DFT results

SrCaIr3Rh intermetallic in R-3m, no. 166 / DFT (r2SCAN) / a-axis length: 5.344 Å / c-axis lattice parameter: 26.87 Å / calculated density: 12.10 g cm⁻³ / nearest-neighbor distance averaged over all atoms: 2.834 Å